CaMgPt3O8 [R3m] / GGA-PBE (remark: doubtful) / directionally averaged hole effective mass (harmonic mean): 5.287 m₀